Calculated properties

Q: What does DFT-HSE06 give for C substituting for Si close to the interface between SiO₂ and 4H-SiC(11̄00) (1.3 Å into the 4H-SiC from interface 2, at a site bonded to 3 C + 1 O) (remark: one site in one model; one charge is only metastable; this method missed its lab check; includes rebonding)?
A: The vertical -1-to-0 level measured from the valence band maximum of 4H-SiC is 2.48 eV, the lattice relaxation energy following the vertical -1 → 0 transition is 1.57 eV and the configuration coordinate displacement ΔQ for the 0/-1 transition is 3.2 amu^½ Å.